Relaxed structures from a DFT study of Te on As's site at the Ga core of the perfect 60° dislocation in GaAs (F-43m)

They can include metastable forms and reference structures, such as a clean host or a free molecule. Learned potentials proposed many of the starting structures, and made any amorphous part.

The defect in the dipole's cell (As287Ga288Te, net moment 1 μB), relaxed in r2SCAN:
576
Lattice="18.9511 -19.7375 -0.8986 22.6495 19.7375 0.508 0 0 16.0337" pbc="T T T"
Ga 25.184 -2.79 -0.198
As 22.955 -3.719 -0.012
Ga 18.325 -2.876 -0.007
Ga 23.176 -6.185 0.126
As 16.093 -3.755 0.084
As 20.65 -16.862 0.21
Ga 23.028 -16.032 0.207
As 23.189 -13.565 0.236
As 25.604 -10.286 0.23
Ga 20.924 -9.459 0.221
As 20.869 -6.995 0.162
As 27.976 -6.95 0.18
Ga 16.266 -6.194 0.223
As 30.391 -3.435 0.152
Ga 16.13 -16.034 0.268
As 16.279 -13.58 0.328
Ga 25.553 -12.778 0.252
Ga 18.582 -12.743 0.266
As 18.622 -10.287 0.267
Ga 27.958 -9.473 0.263
Ga 30.32 -5.994 0.287
Ga 14.071 -9.479 0.387
As 14.012 -7.058 0.391
Ga 11.642 -3.018 0.418
As 11.136 -0.644 0.389
As 11.788 -10.287 0.513
Ga 32.928 -2.73 0.49
Ga 9.475 -6.371 0.623
As 7.162 -7.05 0.728
As 9.47 -3.989 0.747
As 40.439 -0.436 0.663
As 33.531 -0.31 0.726
Ga 35.937 0.448 0.685
As 36.471 2.872 0.837
Ga 5.171 -2.858 0.878
Ga 1.206 0.44 1.048
Ga 32.145 3.976 1.01
Ga 34.449 7.045 0.963
As 5.712 -0.443 1.075
Ga 8.135 0.327 1.069
As 8.823 2.739 1.139
As 32.136 6.364 1.064
As 29.904 3.136 1.158
Ga 27.563 7.081 1.249
Ga 29.816 10.281 1.167
Ga 11.355 3.445 1.266
As 11.315 5.997 1.251
Ga 13.649 6.921 1.33
As 13.658 9.444 1.278
As 27.523 9.499 1.263
Ga 25.333 13.589 1.343
Ga 25.449 3.747 1.412
As 18.403 6.155 1.409
As 25.314 6.191 1.355
Ga 20.708 6.987 1.405
As 20.669 9.446 1.379
Ga 16.004 10.272 1.352
Ga 22.974 10.283 1.354
As 23.029 12.738 1.383
As 16.069 12.759 1.356
Ga 18.43 13.559 1.399
As 25.506 16.04 1.422
As 14.441 -0.544 1.542
As 16.248 2.837 1.462
As 23.209 2.873 1.506
Ga 18.548 3.69 1.491
As 18.634 16.021 1.459
Ga 21.006 16.865 1.468
As 21.345 -0.43 1.744
Ga 16.666 0.389 1.665
Ga 23.592 0.436 1.732
As 28.295 -0.332 1.782
As 19.507 -3.717 2.021
Te 26.607 -3.653 2.041
Ga 21.771 -2.862 1.978
Ga 30.297 0.926 2.039
Ga 14.926 -2.928 2.071
Ga 29.186 -2.657 2.14
Ga 19.541 -16.027 2.223
Ga 22.037 -12.748 2.242
As 22.082 -10.282 2.229
Ga 24.41 -9.487 2.226
As 17.419 -7.014 2.227
As 24.363 -7.006 2.162
Ga 26.731 -6.359 2.199
Ga 19.694 -6.172 2.158
As 17.206 -16.883 2.259
As 19.708 -13.569 2.263
Ga 15.184 -12.729 2.347
As 29.12 -10.327 2.297
Ga 17.483 -9.461 2.277
As 31.489 -6.892 2.315
As 15.2 -10.295 2.376
Ga 12.87 -6.264 2.413
As 12.746 -3.852 2.401
Ga 10.641 -9.521 2.541
Ga 33.869 -6.118 2.458
As 34.037 -3.637 2.51
As 10.614 -7.123 2.6
Ga 36.472 -2.859 2.572
As 36.99 -0.43 2.679
Ga 39.367 0.421 2.677
Ga 6.075 -6.208 2.756
Ga 8.46 -3.097 2.793
Ga 32.589 0.728 2.771
As 6.159 -3.778 2.857
Ga 35.469 3.789 2.862
As 35.543 6.212 2.945
As 2.277 -0.416 3.047
As 33.178 3.087 2.981
As 9.049 -0.73 3.096
Ga 4.654 0.433 3.078
As 5.207 2.86 3.108
Ga 7.653 3.613 3.138
Ga 30.998 7.117 3.093
As 30.966 9.518 3.149
Ga 28.765 3.915 3.18
As 7.76 6.106 3.163
As 28.716 6.321 3.238
Ga 10.139 6.879 3.236
As 12.666 2.703 3.308
Ga 12.49 10.312 3.264
Ga 26.394 10.309 3.283
As 26.426 12.743 3.331
Ga 13.14 0.233 3.424
As 26.602 2.915 3.421
Ga 14.983 3.637 3.425
As 14.876 6.122 3.357
As 21.881 6.166 3.414
Ga 17.203 6.968 3.4
Ga 24.161 7.01 3.364
As 17.18 9.444 3.364
As 24.113 9.458 3.35
Ga 19.509 10.266 3.383
As 19.575 12.73 3.401
Ga 21.904 13.565 3.397
Ga 24.437 16.889 3.442
As 19.761 2.864 3.521
Ga 22.033 3.712 3.495
As 22.103 16.022 3.462
As 17.89 -0.443 3.717
Ga 20.145 0.419 3.715
Ga 27.059 0.502 3.743
As 24.815 -0.39 3.79
As 22.968 -3.717 4.022
Ga 18.324 -2.876 4.004
As 16.093 -3.755 4.093
As 20.65 -16.862 4.219
Ga 23.028 -16.032 4.217
As 23.189 -13.565 4.246
As 25.604 -10.286 4.243
Ga 20.924 -9.459 4.233
As 20.869 -6.996 4.17
Ga 16.265 -6.195 4.232
Ga 23.175 -6.184 4.162
As 30.392 -3.432 4.234
Ga 25.212 -2.799 4.187
Ga 16.131 -16.034 4.277
As 16.279 -13.58 4.337
Ga 25.553 -12.779 4.263
Ga 18.582 -12.743 4.276
As 18.621 -10.287 4.276
Ga 27.958 -9.475 4.294
As 27.978 -6.953 4.252
Ga 30.324 -5.997 4.29
Ga 14.069 -9.481 4.396
As 14.011 -7.059 4.399
Ga 11.642 -3.018 4.427
As 11.136 -0.644 4.397
As 11.786 -10.289 4.521
Ga 32.928 -2.726 4.52
Ga 9.475 -6.371 4.631
As 7.162 -7.05 4.736
As 40.439 -0.436 4.673
As 33.53 -0.306 4.737
Ga 35.937 0.449 4.694
As 9.47 -3.989 4.755
As 36.471 2.872 4.846
Ga 5.171 -2.858 4.887
Ga 32.141 3.97 5.018
Ga 34.447 7.043 4.971
As 5.712 -0.443 5.084
Ga 8.135 0.326 5.078
Ga 1.206 0.44 5.058
As 8.822 2.739 5.147
As 32.133 6.359 5.072
As 29.902 3.117 5.165
Ga 29.816 10.281 5.176
Ga 11.354 3.445 5.275
As 11.315 5.997 5.261
Ga 13.649 6.92 5.339
Ga 27.562 7.083 5.259
As 13.659 9.443 5.288
As 27.522 9.5 5.272
Ga 25.448 3.746 5.421
As 18.403 6.155 5.418
As 25.314 6.191 5.363
Ga 20.708 6.987 5.414
As 20.669 9.446 5.387
Ga 16.004 10.272 5.36
Ga 22.974 10.283 5.362
As 23.029 12.738 5.391
As 16.069 12.759 5.367
Ga 18.43 13.559 5.409
Ga 25.333 13.589 5.352
As 25.506 16.04 5.431
As 16.248 2.836 5.471
As 23.206 2.878 5.517
Ga 18.548 3.69 5.5
As 18.634 16.022 5.47
Ga 21.006 16.865 5.478
As 14.44 -0.544 5.55
Ga 16.666 0.389 5.675
As 21.354 -0.434 5.757
As 28.278 -0.345 5.795
Ga 23.601 0.447 5.756
As 19.499 -3.718 6.034
Ga 21.764 -2.875 6.005
Ga 30.289 0.898 6.046
As 26.609 -3.653 6.096
Ga 14.926 -2.928 6.079
Ga 28.962 -2.743 6.142
Ga 19.542 -16.025 6.232
As 22.09 -10.273 6.239
Ga 24.42 -9.465 6.237
As 17.418 -7.016 6.236
As 24.382 -6.984 6.176
Ga 19.693 -6.172 6.168
Ga 26.701 -6.143 6.205
As 17.207 -16.882 6.268
As 19.711 -13.566 6.272
Ga 22.04 -12.74 6.251
As 29.124 -10.332 6.315
Ga 17.482 -9.462 6.286
As 31.483 -6.888 6.329
Ga 15.183 -12.73 6.356
As 15.199 -10.296 6.385
Ga 12.869 -6.265 6.422
As 12.746 -3.853 6.409
Ga 10.641 -9.522 6.549
Ga 33.864 -6.12 6.468
As 34.04 -3.639 6.527
As 10.614 -7.124 6.608
Ga 36.472 -2.859 6.584
As 36.989 -0.429 6.689
Ga 39.366 0.421 6.686
Ga 6.075 -6.208 6.765
Ga 8.46 -3.097 6.801
Ga 32.583 0.728 6.782
As 6.159 -3.778 6.865
Ga 35.467 3.788 6.871
As 33.175 3.086 6.99
As 35.542 6.211 6.954
As 9.049 -0.73 7.105
As 2.278 -0.416 7.056
Ga 4.654 0.433 7.087
As 5.208 2.86 7.117
Ga 7.654 3.614 7.148
Ga 30.997 7.117 7.101
Ga 28.766 3.91 7.186
As 7.76 6.106 7.173
As 28.717 6.317 7.245
Ga 10.14 6.877 7.248
As 30.966 9.517 7.157
As 12.665 2.704 7.317
Ga 12.491 10.316 7.273
Ga 26.394 10.309 7.292
As 26.426 12.743 7.34
Ga 13.139 0.233 7.432
As 26.599 2.92 7.431
Ga 14.982 3.637 7.433
As 14.876 6.123 7.366
As 21.88 6.168 7.423
Ga 17.203 6.968 7.408
Ga 24.161 7.01 7.371
As 17.18 9.444 7.373
As 24.114 9.458 7.358
Ga 19.509 10.266 7.391
As 19.575 12.73 7.41
Ga 21.904 13.565 7.406
As 19.76 2.863 7.528
Ga 22.032 3.715 7.505
As 22.104 16.022 7.472
Ga 24.437 16.889 7.451
As 17.89 -0.443 7.726
Ga 20.146 0.418 7.719
Ga 27.04 0.506 7.744
As 24.815 -0.422 7.789
As 23.005 -3.706 8.024
Ga 18.32 -2.876 8.016
Ga 25.307 -2.859 8.045
As 16.09 -3.755 8.102
As 20.651 -16.861 8.228
Ga 23.028 -16.03 8.225
As 25.606 -10.279 8.25
Ga 20.925 -9.455 8.24
As 20.869 -6.993 8.18
As 27.958 -6.921 8.225
Ga 16.264 -6.195 8.24
Ga 23.171 -6.17 8.162
As 30.343 -3.432 8.205
Ga 16.129 -16.034 8.286
As 16.279 -13.58 8.345
As 23.191 -13.562 8.254
Ga 25.553 -12.772 8.271
Ga 18.582 -12.742 8.284
As 18.623 -10.286 8.284
Ga 27.95 -9.444 8.291
Ga 30.301 -5.985 8.298
Ga 14.069 -9.481 8.404
As 14.01 -7.059 8.408
Ga 11.64 -3.019 8.434
As 11.136 -0.644 8.406
As 11.786 -10.29 8.53
Ga 32.892 -2.729 8.517
Ga 9.475 -6.371 8.64
As 7.163 -7.05 8.744
As 40.439 -0.436 8.681
As 33.521 -0.311 8.746
Ga 35.929 0.447 8.703
As 9.469 -3.989 8.763
Ga 5.172 -2.858 8.895
As 36.469 2.87 8.855
Ga 32.139 3.969 9.027
Ga 34.446 7.042 8.98
As 5.713 -0.443 9.092
Ga 8.136 0.326 9.087
Ga 1.207 0.441 9.066
As 32.132 6.358 9.081
As 8.823 2.739 9.156
As 29.902 3.114 9.173
Ga 29.816 10.281 9.184
Ga 11.355 3.445 9.285
As 11.316 5.996 9.272
Ga 13.649 6.922 9.348
Ga 27.563 7.08 9.265
As 13.658 9.445 9.298
As 27.523 9.499 9.279
Ga 25.445 3.75 9.428
As 18.403 6.155 9.425
As 25.314 6.193 9.372
Ga 20.707 6.989 9.421
As 20.669 9.448 9.395
Ga 16.003 10.272 9.369
Ga 22.975 10.283 9.37
As 23.03 12.738 9.399
As 16.068 12.759 9.377
Ga 18.429 13.558 9.417
Ga 25.333 13.59 9.36
As 25.507 16.04 9.439
As 16.247 2.837 9.479
As 23.207 2.87 9.52
Ga 18.547 3.691 9.507
As 18.634 16.021 9.48
Ga 21.006 16.865 9.487
As 14.439 -0.545 9.558
Ga 16.664 0.39 9.681
Ga 23.606 0.432 9.745
As 21.353 -0.435 9.761
As 28.274 -0.35 9.793
As 19.509 -3.715 10.037
Ga 21.779 -2.875 9.994
As 26.603 -3.654 10.069
Ga 14.922 -2.929 10.086
Ga 28.951 -2.757 10.138
Ga 30.281 0.896 10.064
Ga 19.542 -16.025 10.24
As 22.091 -10.271 10.246
Ga 24.42 -9.457 10.242
As 17.417 -7.015 10.244
As 24.385 -6.979 10.176
Ga 19.691 -6.17 10.174
Ga 26.71 -6.136 10.202
As 17.207 -16.882 10.276
As 19.712 -13.566 10.28
Ga 22.04 -12.738 10.259
As 29.119 -10.319 10.313
Ga 17.482 -9.461 10.293
As 31.477 -6.884 10.331
Ga 15.183 -12.73 10.364
As 15.199 -10.296 10.393
Ga 12.869 -6.265 10.43
As 12.743 -3.853 10.418
Ga 33.857 -6.118 10.474
As 34.025 -3.636 10.525
Ga 10.64 -9.522 10.557
As 10.614 -7.124 10.616
Ga 36.463 -2.86 10.589
As 36.986 -0.431 10.696
Ga 39.364 0.421 10.693
Ga 6.075 -6.208 10.773
Ga 8.46 -3.097 10.81
Ga 32.578 0.727 10.791
As 6.159 -3.778 10.874
Ga 35.466 3.787 10.879
As 33.174 3.084 10.999
As 35.542 6.21 10.962
As 9.049 -0.731 11.113
As 2.278 -0.416 11.064
Ga 4.654 0.434 11.095
As 5.208 2.861 11.125
Ga 30.997 7.117 11.109
Ga 7.654 3.615 11.155
Ga 28.767 3.91 11.192
As 7.76 6.108 11.18
As 30.966 9.518 11.165
As 12.667 2.702 11.325
As 28.718 6.317 11.253
Ga 10.138 6.887 11.253
Ga 12.487 10.322 11.28
Ga 26.395 10.309 11.299
As 26.427 12.743 11.348
Ga 13.14 0.233 11.44
As 26.599 2.922 11.437
Ga 14.983 3.637 11.441
As 14.877 6.123 11.374
As 21.88 6.169 11.429
Ga 17.204 6.968 11.416
Ga 24.161 7.011 11.38
As 17.181 9.444 11.381
As 24.114 9.459 11.367
Ga 19.509 10.265 11.4
As 19.575 12.729 11.418
Ga 21.905 13.565 11.414
As 19.76 2.864 11.535
Ga 22.031 3.716 11.503
As 22.106 16.022 11.479
Ga 24.439 16.889 11.459
As 17.888 -0.442 11.731
Ga 20.143 0.419 11.72
Ga 27.039 0.508 11.737
As 24.814 -0.421 11.787
As 23.003 -3.706 12.025
Ga 18.318 -2.876 12.013
Ga 25.304 -2.859 12.005
As 16.088 -3.756 12.107
As 20.651 -16.861 12.235
Ga 23.028 -16.029 12.233
Ga 20.925 -9.455 12.247
As 20.868 -6.993 12.185
As 27.958 -6.92 12.231
Ga 16.264 -6.195 12.248
Ga 23.171 -6.17 12.158
As 30.343 -3.431 12.208
Ga 16.129 -16.034 12.294
As 23.191 -13.562 12.262
Ga 25.553 -12.772 12.278
Ga 18.582 -12.742 12.292
As 18.623 -10.286 12.292
As 25.606 -10.279 12.255
Ga 27.95 -9.443 12.297
Ga 30.3 -5.984 12.304
As 16.279 -13.58 12.353
Ga 14.069 -9.481 12.412
As 14.01 -7.059 12.417
Ga 11.641 -3.018 12.444
As 11.136 -0.644 12.414
As 11.786 -10.29 12.538
Ga 32.892 -2.73 12.524
Ga 9.475 -6.371 12.648
As 40.439 -0.436 12.688
Ga 35.93 0.447 12.71
As 7.163 -7.05 12.753
As 9.469 -3.989 12.772
As 33.522 -0.312 12.753
Ga 5.172 -2.859 12.904
As 36.469 2.87 12.863
Ga 32.139 3.97 13.035
Ga 34.446 7.042 12.988
As 5.713 -0.443 13.1
Ga 8.136 0.326 13.095
Ga 1.207 0.441 13.073
As 32.133 6.359 13.089
As 8.823 2.739 13.164
As 29.902 3.114 13.181
Ga 29.816 10.281 13.192
Ga 11.355 3.445 13.291
As 11.316 5.996 13.274
Ga 27.564 7.082 13.273
As 13.658 9.446 13.303
As 27.523 9.5 13.287
Ga 25.449 3.75 13.435
As 18.403 6.155 13.434
As 25.315 6.194 13.38
Ga 13.649 6.923 13.355
Ga 20.709 6.986 13.43
As 20.67 9.446 13.404
Ga 16.003 10.272 13.376
Ga 22.975 10.282 13.379
As 23.03 12.738 13.408
As 16.067 12.759 13.381
Ga 18.428 13.558 13.424
Ga 25.334 13.589 13.368
As 25.507 16.04 13.448
As 16.248 2.837 13.487
As 23.205 2.884 13.523
Ga 18.548 3.691 13.514
As 18.635 16.021 13.482
Ga 21.007 16.865 13.492
As 14.44 -0.545 13.567
Ga 16.665 0.389 13.689
Ga 23.594 0.453 13.727
As 21.35 -0.431 13.764
As 28.278 -0.344 13.792
As 19.494 -3.718 14.039
As 26.605 -3.656 14.041
Ga 21.756 -2.873 13.98
Ga 14.927 -2.928 14.096
Ga 28.956 -2.742 14.137
Ga 30.288 0.898 14.073
Ga 19.542 -16.025 14.248
Ga 24.42 -9.465 14.249
As 24.381 -6.985 14.176
Ga 19.693 -6.172 14.18
Ga 26.7 -6.143 14.202
As 17.207 -16.882 14.284
As 19.711 -13.566 14.288
Ga 22.04 -12.74 14.266
As 22.09 -10.273 14.253
As 29.124 -10.331 14.311
Ga 17.482 -9.462 14.301
As 17.418 -7.016 14.253
As 31.48 -6.885 14.336
Ga 15.183 -12.73 14.372
As 15.199 -10.296 14.401
Ga 12.87 -6.264 14.439
As 12.746 -3.852 14.427
Ga 33.863 -6.12 14.481
As 34.041 -3.639 14.524
Ga 10.641 -9.521 14.566
As 10.614 -7.123 14.625
Ga 36.473 -2.86 14.593
As 36.99 -0.43 14.703
Ga 39.366 0.421 14.701
Ga 6.075 -6.208 14.782
Ga 8.46 -3.097 14.819
Ga 32.583 0.727 14.799
As 6.159 -3.778 14.883
Ga 35.466 3.788 14.887
As 33.174 3.086 15.007
As 35.542 6.211 14.97
As 9.049 -0.73 15.121
As 2.277 -0.416 15.072
Ga 4.654 0.433 15.103
As 5.208 2.86 15.133
Ga 30.999 7.118 15.117
Ga 7.654 3.614 15.163
Ga 28.768 3.915 15.197
As 7.76 6.106 15.187
As 30.967 9.519 15.174
As 12.666 2.704 15.333
As 28.718 6.321 15.261
Ga 10.14 6.878 15.258
Ga 12.49 10.319 15.288
Ga 26.395 10.308 15.308
Ga 13.14 0.234 15.449
As 26.602 2.922 15.447
Ga 14.983 3.637 15.449
As 14.876 6.123 15.382
As 21.881 6.166 15.44
Ga 17.203 6.968 15.425
Ga 24.162 7.01 15.389
As 17.18 9.445 15.389
As 24.114 9.458 15.376
Ga 19.509 10.265 15.408
As 19.575 12.73 15.425
As 26.427 12.743 15.356
Ga 21.904 13.565 15.422
As 19.76 2.865 15.544
Ga 22.033 3.712 15.518
As 22.104 16.022 15.487
Ga 24.437 16.889 15.467
As 17.889 -0.443 15.741
Ga 20.143 0.421 15.727
Ga 27.057 0.508 15.741
As 24.803 -0.365 15.781
